crystal	symmetry	system	method	remark	result	lab value
Mo₁₀TaTi	P1̄, No. 2	-	r²SCAN	-	DOS near EF (about ±0.4 eV) 0.511 states/eV per atom	-
Be₇CdS₅Se₃	P3m1, No. 156	+1.5% biaxial strain in (0001), no Poisson relaxation	r²SCAN	without LO-TO splitting	highest optical phonon frequency at Γ 626 1/cm	-
ordered Cs₀.₂₅Rb₁.₇₅Te	Pm, No. 6	-	r²SCAN	-	mean separation ⟨d⟩ between cesium and its 4 closest neighbors 3.716 Å; mean separation ⟨d⟩ between rubidium and its 4 closest neighbors 3.775 Å	-
InS₂Sc	R3m, No. 160	-3.6% (0001) biaxial strain	DFT-LDA	doubtful: the gap is so narrow that the bands may be crossed or inverted	calculated Eg 0.02 eV	-
Al4AsSb3	P-4m2	-	DFT-LDA	-	calculated Eg 0.80 eV	-
Ca2Rh2Ag	C2/m	-	SCAN+rVV10	-	calculated Eg 0.00 eV	-
Ta₃Zr₅	P4/mmm, No. 123	-	GGA-PBEsol	without LO-TO splitting	highest optical phonon frequency at Γ 178 1/cm	-
WRu3Si4	R3	on the lattice of WRu3Ge4	HSE	without LO-TO splitting	highest optical phonon frequency at Γ 412 1/cm	-
rhombohedral bismuth telluride	-	6 GPa	HSE06+D3(BJ)	-	calculated direct band gap 0.553 eV	Bi2Te3 (R-3m) at ambient pressure: smallest direct gap = 0.18 eV
Si₅Sr₃	P6̄2m, No. 189	-	DFT-LDA	-	DOS near EF (about ±0.2 eV) 0.381 states/eV per atom	-
Au₂BaGa₂	I4/mmm, No. 139	ε_[001] = +2.25%, uniaxial	PET-OMat-S (machine-learned potential)	without LO-TO splitting	highest optical phonon frequency at Γ 145 1/cm	-
CsF₇LuSc	Amm2, No. 38	-	HSE06+BSE	doubtful	Eb^exc of the direct-exciton ground state 2.854 eV; optical gap (lowest bright exciton) 5.946 eV; index of refraction n at a wavelength of 589 nm accounting for electron-hole attraction 1.606	-